Simulation summary

RPBE predicts that the AlMgRb₂Ge₂ (001) surface in P4̄m2, #115 has a RPBE molecular adsorption energy of H₂O of -0.41 eV.
r2SCAN+rVV10 gives the TaAu₂AgTe₄ (100) surface in P4̄2m, #111 a specific surface energy of 0.43 J m-2.
HSE06 gives SrCu6HgIn6O14 in R-3 an atomic volume of 14.4 A^3/atom.
r2SCAN, against HSE06's band edges gives an interstitial hydrogen atom in TiGa₂Li₂GeO₈ in P222₁, #17 a donor level below the CBM of 1.00 eV, a deepest defect level measured from the nearest band edge of 1.00 eV and a ΔE_form(H_i, q = +1, E_F = E_VBM) for a H₂ gas reservoir of -2.13 eV.
r2SCAN gives CuHgBeAlTe4 in I-4 a ρ of 6.06 g/cm³, an E_compound − E_competing phases of 9 meV per atom and an atomisation energy per atom of 2.97 eV atom⁻¹.
HSE06 gives TiO₅S in Pnma, #62 a net magnetization of 0.00 μB per atom.
r2SCAN gives Zr₃Hf₄SbO₁₆ in P1, #1 a formation energy of -3.44 eV atom⁻¹.
r2SCAN gives the (112) surface of ScNb2Os4Al in P4/mmm an E_vac − E_F of 4.44 eV.